First-principles data

compound, space group, case, theory, formation enthalpy [eV]
Ag3Ge5P6, I-43m, "neutral Ag vacancy, Ag-rich", DFT (r2SCAN), 1.03